Calculated properties

(101) face of alpha-cristobalite SiO2 with 2.4 O-bound trimethylsilyl groups and 2.4 OH groups per square nanometre, surface C atom (bonded to 3 H, and to C of the adsorbate; 1.3 Å below the adsorbate-free surface's top heavy atom) beside reacted trifluoroacetylacetone (enol) (turned into C6H8F3O2 (with CH3 from the slab, on Si)), adsorbate coverage of 0.61 per nm² by HSE06 ΔSCF on r2SCAN+rVV10 geometries (remark: its lab check passed, but had no case like this; one of several forms of this termination; other products may be lower) -> C 1s binding energy (referenced to the vacuum level of the adsorbate-free surface, calibrated to one measured line) 289.40 eV
reaction Rh(acac)(cod)* + H* → Rh(cod)* + Hacac* on Rh(100), Hacac: acetylacetone (enol), acac: acetylacetonate, cod: 1,5-cyclooctadiene by optB88-vdW//rev-vdW-DF2 (remark: the same calculation in rev-vdW-DF2 missed its lab check; the saddle is only one stage's, and another may be higher; DFT didn't follow the whole path) -> reaction barrier referenced to the separately adsorbed reactants 0.90 eV
bare m-ZrO2(001) surface, etch step PF3(g) → F (on 2 Zr) + PF2 (on 1 O and 1 Zr), with the surface's Zr-O parted (PF3 breaking its P-F bond), A = 1.07 nm² per surface cell by transition-state theory on ωB97M-V//r2SCAN+rVV10 (remark: not checked against measurements; the surface is metastable, as it has a lower form) -> common logarithm of the elementary-step rate constant in s⁻¹ at 25 °C, referenced to the adsorbed state 11.0, common logarithm of the elementary-step rate constant in s⁻¹ at 250 °C, referenced to the adsorbed state 11.5, common logarithm of the elementary-step rate constant in s⁻¹ at 600 °C, referenced to the adsorbed state 11.8
reaction Si2H6* → SiH3SiH2* + H* on Ni-terminated δ-Ni2Si(100) (axes b < a < c) precovered with 2.9 CH2CHCH2 per nm², lateral cell area: 1.05 nm² by r2SCAN+rVV10//rev-vdW-DF2 (remark: the same calculation in rev-vdW-DF2 missed its lab check on clean surfaces' barriers; the layer rearranges into a higher form than its reference, and a lower one may exist; it may split as it lands) -> activation energy from the adsorbed reactant 0.03 eV
bare W(110) slab, one impact of a neutral 75 eV Ar atom, incident perpendicular to a 0 K slab, targeted 0.1 Å from the uppermost W atom, undeflected path passing 0.10 Å from a top W atom and 1.48 Å from one 2.1 Å below the top by r²SCAN (remark: not checked against measurements; a longer run might end differently; one trajectory, not a mean) -> reaction energy for initial slab + free projectile → relaxed slab + outgoing species at rest 4.73 eV
otherwise adsorbate-free Ge(001)-(2×1), reaction SiCl3* → SiCl2* + Cl* (decomposition of an adsorbed fragment; the group's Cl moves to a surface Ge atom that is bonded to its site, and its Si atom bonds to a surface Ge atom that is bonded to its site) at neighbouring atoms of two dimers in one row (Ge-SiCl3 and Ge-Cl), lateral cell area of 2.56 nm² by transition-state theory on rev-vdW-DF2//r2SCAN+rVV10 (remark: r2SCAN+rVV10 missed its lab check on barriers; a state with two lone dangling bonds may have a lower, spin-polarized form) -> log10 of the rate constant in s⁻¹ at 300 °C 4.8, log10 of the rate constant in s⁻¹ at 400 °C 6.0, log10 of the rate constant in s⁻¹ at 500 °C 6.9
sinoite (disilicon dinitride oxide), Ni_Si, charge -1, spin 3/2, about C1 symmetry, nucleus: N with 2 Si at 1.68 Å and 1 Ni at 1.88 Å, 1.88 Å from the atom with the most spin, mean of 2 alike by HSE -> integrated p spin density inside the atomic PAW sphere 0.129 electrons
the aqueous equilibrium [Ba(C2O4)(H2O)8] ⇌ [Ba(C2O4)(OH)(H2O)6]⁻ + H2O + H⁺, ligand, in any protonation state: oxalate by PBE0-D3(BJ)/SMD//B3LYP-D4 with no outer waters and a literature proton hydration energy (remark: the same calculation in ωB97M-V/SMD missed its lab check; the method's mean absolute error on like measurements is 4.1 log units) -> pKa value at 25 °C 17.6
In-doped Si3Ge (P-4m2, 3.12% of Ge sites substituted, 3.8×10²⁰ cm⁻³), ordered alloy supercell, periodic charge-neutral doping, pristine r2SCAN lattice constants, SOC not included by HSE06 on r2SCAN geometries (remark: this method missed its lab check) -> m*_opt along c (rigid-band model of the undoped host at the same hole density) 0.329 m0, optical effective mass in the plane normal to c of the pure host with the Fermi level rigidly shifted to give the same hole density 0.333 m0
single Ti atom adsorbed on Si(111) with a monolayer of F (one atop each top-layer Si atom) by HSE06+D3(BJ)//r2SCAN+rVV10 (remark: the same calculation in r2SCAN+rVV10 missed its lab check on metal adatoms; the adatom is metastable, as it's lower once it enters or rearranges the surface; the program warned about an electronic state; an idealized termination) -> E_ads (vs. isolated atom, negative = bound) -2.746 eV
amorphous In-Ga-Zn-O (In:Ga:Zn = 1:1:4), Ga atom (bonded to 4 O; 2.89 Å from the defect) at interstitial H (charge +1; as a hydroxyl; nearest metals Zn at 2.4 Å, Zn at 2.4 Å, Zn at 2.5 Å, Zn at 2.7 Å and In at 2.7 Å) by HSE06 on r2SCAN geometries (remark: such values missed their lab check; a learned potential made the glass) -> ⁷¹Ga C_Q 13.1 MHz
bare (010) β-Ga2O3, Si atom (in H8NSi3; bonded to 3 H and N; Si-N 1.78 Å) of reacted trisilylamine (split into H8NSi3 (on Ga and O) and H (on Ga)), adsorbate coverage of 0.73 per nm² by r2SCAN on r2SCAN+rVV10 geometries (remark: the surface is metastable, as it has a lower form; other products may be lower) -> ground-state QTAIM charge of Si 2.71 e, Bader atomic charge q(Si) in the core-hole final state, hole charge counted 2.01 e, screening electrons gained by the adsorbate with the core hole (Bader count, which overstates charge transfer) 0.24
trigonal Ni2Al3 (space group No. 164), I_i, I_Al plus the kicked-out Al atom, p_HI = p_H2 = 1 bar, competing compounds not considered by r²SCAN (remark: not checked against measurements; the lowest interstitial has a host atom off its site, which may take a high barrier to reach; in the undisturbed crystal it would dissolve less, bind to vacancies much more strongly and perhaps move faster) -> common logarithm of the equilibrium I-to-host atom ratio in solid solution at 100 °C -66.5, common logarithm of the equilibrium I-to-host atom ratio in solid solution at 400 °C -39.0, common logarithm of the equilibrium I-to-host atom ratio in solid solution at 800 °C -26.2
wurtzite gallium nitride (space group No. 186), Ca_Ga, charge 0, spin 1/2, about Cs symmetry, nucleus: Ga with 4 N at 1.93 to 1.95 Å, 4.67 Å from the atom with the most spin, mean of 2 alike by DD-PBE0 on HSE06 geometries (remark: the isotropic part lacks core polarization) -> Fermi contact term for ⁶⁹Ga -8.13 MHz, anisotropic part (A∥ − a_iso)/2 of the ⁶⁹Ga hyperfine interaction 3.23 MHz
reaction of Rh(CH2CHCH2)3 with HBr to form Rh(CH2CHCH2)2Br and CH3CHCH2 in the gas phase by transition-state theory with Eckart tunneling on ωB97M-V//ωB97X-D3(BJ) (remark: this method missed its lab check on rates) -> high-pressure-limit log₁₀(reaction efficiency per collision) at 100 °C -8.4, high-pressure-limit log₁₀(reaction efficiency per collision) at 200 °C -7.6, high-pressure-limit log₁₀(reaction efficiency per collision) at 300 °C -7.1, high-pressure-limit log₁₀(reaction efficiency per collision) at 400 °C -6.7
one added water molecule, intact or split into two hydroxyls, in amorphous In-Ga oxide (In:Ga = 3:1), averaged over sites adjacent to cavities, Fermi level at the CBM, with respect to gaseous H₂O by DD-PBE0 (remark: a learned potential made the glass; not checked against measurements, and a related check on crystals missed; without dispersion) -> E_f at q = 0, intact molecule -0.24 eV
amorphous In-Ga-O with In:Ga = 1:5, O atom (bonded to 1 In and 2 Ga; 2.94 Å from the defect) at interstitial H (charge +1; as a hydroxyl; nearest metals Ga at 2.3 Å, Ga at 2.5 Å, In at 2.8 Å, Ga at 2.8 Å and In at 3.3 Å) by HSE06 on r2SCAN geometries (remark: such values missed their lab check; a learned potential made the glass; includes a lasting rearrangement of the glass) -> C_Q(¹⁷O) 5.59 MHz
amorphous In-Ga-Zn-O (In:Ga:Zn = 3:1:1), Ga atom (with a share of the trapped electrons; neighbours O at 1.90, 1.99, 2.02 and 2.04 Å; nearest metal In at 2.85 Å; 1.82 Å from the defect) at an O vacancy (charge 0; the missing O was bonded to 1 In and 2 Ga; nearest metals In at 1.4 Å, Ga at 1.8 Å, Ga at 2.3 Å, In at 3.5 Å and In at 3.5 Å) by HSE06 on r2SCAN geometries (remark: such values missed their lab check; a learned potential made the glass; it may ionize in a larger cell) -> ⁷¹Ga C_Q 15.3 MHz, EFG asymmetry parameter η 0.70
A-lanthanum oxide, Sn_La, charge 0, spin 1/2, about C3v symmetry, nucleus: La with 7 O at 2.35 to 2.71 Å, 3.63 Å from the atom with the most spin, mean of 3 alike by HSE (remark: this charge is never the stable one; the isotropic part lacks core polarization) -> isotropic part of the ¹³⁹La hyperfine tensor 9.88 MHz, axial component T of the ¹³⁹La A-tensor (A∥ = a_iso + 2T) 0.59 MHz
Al7BN8 (space group Cm), Gd on Al's site, an ordered alloy, on the 4b site with 4 N neighbours at a mean 1.90 Å by HSE (remark: a further charge may be stable) -> maximum stable charge state 2 e
amorphous In-Ga-Zn-O (In:Ga:Zn = 1:1:2), O atom (neighbours Ga at 1.91 Å (which has 3 O), Zn at 2.11 Å (4 O), In at 2.12 Å (5 O), In at 2.31 Å (6 O); 2.36 Å from the defect) at an O vacancy (charge 0; the missing O was bonded to 1 In, 1 Ga and 1 Zn; nearest metals Ga at 1.4 Å, In at 1.8 Å, Zn at 2.4 Å, Zn at 3.2 Å and Zn at 3.3 Å), broadened by 1 eV, energy scale aligned to the experimental peak of ZnO by r2SCAN with a full core hole (remark: not checked against measurements; a learned potential made the glass) -> X-ray absorption cross-section σ at O K-edge peak 1 of 3 0.77 Mb, oxygen K-edge photoabsorption cross section at peak 2 of 3 1.03 Mb, O K-edge NEXAFS cross section at the 3rd of 3 maxima 0.87 Mb
amorphous Ga-Zn-O with Ga:Zn = 1:2, Zn atom (bonded to 4 O; 3.60 Å from the defect) at an O vacancy holding two H (charge 0; as two H on metals; the missing O was bonded to 1 Ga and 3 Zn; nearest metals Ga at 1.8 Å, Zn at 2.1 Å, Zn at 2.2 Å, Zn at 3.1 Å and Zn at 3.2 Å) by r²SCAN (remark: such values missed their lab check; a learned potential made the glass; includes a lasting rearrangement of the glass) -> QCC C_Q for Zn-67 -17.0 MHz, EFG asymmetry parameter η 0.34
MgF2(110), ligand transfer F* + Al(CH3)3 → CH3* + AlF(CH3)2, which hands CH3 to a top Mg atom (originally bonded to 5 F; already with 1 CH3 in place of as many F), A = 1.58 nm² per surface cell by r2SCAN+rVV10 (remark: the product has a lower form) -> d(C–Mg) of the new bond in the product 2.33 Å
amorphous In-Ga-Zn-O (In:Ga:Zn = 1:2:1), In atom (with a share of the trapped electrons; neighbours O at 2.04, 2.17 and 2.20 Å; nearest metal Ga at 2.85 Å; 1.79 Å from the defect) at an O vacancy (charge 0; the missing O was bonded to 1 In, 1 Ga and 1 Zn; nearest metals Ga at 1.7 Å, In at 1.8 Å, Zn at 1.9 Å, Ga at 3.7 Å and In at 4.0 Å) by r²SCAN (remark: such values missed their lab check, which had only other elements; a learned potential made the glass; the sign means little, as η is near 1) -> C_Q(¹¹⁵In) -331 MHz, EFG asymmetry parameter η 0.93
gaseous Ti(NMe2)3(O2CH)⁺, doublet, cation of: tris(dimethylamido)(formato)titanium by ωB97X-D3(BJ) -> net Hirshfeld charge on the Ti atom 0.54 e, lowest Hirshfeld charge on a single dimethylamido ligand 0.11 e, highest Hirshfeld charge on an NMe2 ligand 0.36 e, summed Hirshfeld atomic charges of the O₂CH ligand -0.12 e, Hirshfeld spin density on Ti -0.06, lowest spin population (Hirshfeld) on an individual dimethylamide ligand 0.01
gas-phase dissociative ionization e⁻ + MoCpMe(CO) → MoCp(CO)⁺ + CH3 + 2 e⁻ by CCSD(T)//ωB97X-D3(BJ) (remark: not checked against measurements; some of this molecule's thresholds have a large triples correction; a ground state's spin is unsure) -> thermochemical threshold at 0 K 8.90 eV
a free-standing (-111) film of 6 cation layers cut from monoclinic (P21/c) HfO2, with 2 H2O taken up on each face, doped with 1 Ti for Hf per 44 Å² cell, dopants in the middle layers by r2SCAN+rVV10 (remark: not checked against measurements) -> ECN_av(Ti) 5.6, average bond length d_avg at the Ti site 2.002 Å, mean Ti Bader charge 2.34 e, average change in bond vectors far from the dopants 0.01 Å
amorphous Ga-Zn-O with Ga:Zn = 5:1, Ga atom (bonded to 4 O; 2.39 Å from the defect) at an O vacancy holding two H (charge +2; as one H on metal and a hydroxyl; the missing O was bonded to 2 Ga and 1 Zn; nearest metals Ga at 1.8 Å, Ga at 2.1 Å, Zn at 2.5 Å, Ga at 2.9 Å and Ga at 3.1 Å) by r²SCAN (remark: such values missed their lab check; a learned potential made the glass) -> ⁷¹Ga C_Q 15.6 MHz, EFG asymmetry parameter η 0.87
AuAl2 (space group Fm-3m), In on Au's site by r²SCAN (remark: not checked against measurements) -> In impurity formation energy, referenced to bulk In and bulk Au 2.16 eV
wurtzite zinc oxide, N_O-V_Zn, total magnetization (μB): 1 for q = +2, 2 for q = +1 by HISS (remark: one charge is never the lowest (negative U); the same atoms are lower as another defect; it has rearranged away from the named sites; one vibration describes it poorly; from an extrapolated curve; such values missed their lab check) -> Huang–Rhys factor in charge state +2, starting from the geometry of charge state +1 34, Huang–Rhys factor in charge state +1, starting from the geometry of charge state +2 160
clean (111) surface of aluminum, band of the antisymmetric C-H stretch of CH3 bonded to N (2 modes per cell) at the reacting site after the step SiMe3(NMe2) → SiMe3* + NMe2*, A_cell = 1.1 nm² by GGA-PBEsol (remark: the product may have lower forms) -> average bond length for the stretching mode 1.108 Å
a free-standing (-111) film of 6 cation layers cut from monoclinic (P21/c) Hf0.5Zr0.5O2, Hf and Zr in alternate planes, bare, doped with 1 Ge for Hf per 44 Å² cell, dopants in the second cation layer by r2SCAN+rVV10 (remark: not checked against measurements) -> mean doping-induced bond-vector change in cation layer 1 from the dopant-side face 0.12 Å, mean doping-induced bond-vector change in cation layer 2 from the dopant-side face 0.23 Å, mean doping-induced bond-vector change in cation layer 3 from the dopant-side face 0.11 Å, mean doping-induced bond-vector change in cation layer 4 from the dopant-side face 0.05 Å, mean doping-induced bond-vector change in cation layer 5 from the dopant-side face 0.02 Å, mean doping-induced bond-vector change in cation layer 6 from the dopant-side face 0.01 Å